Calculated properties

Within r2SCAN+rVV10, Cu2RuS3 (copper ruthenium sulfide) (#139) is found to have a density of 6.15 g/cm³, an energy above competing phases of 332 meV/atom, a cohesive energy of 4.18 eV/atom and a states at Fermi level of 0.68 per eV per atom.

Cu3Be2O5 (P-4m2) was studied in hybrid DFT (HSE06), where its mean altermagnetic splitting in HSE06 equals 0.137 eV.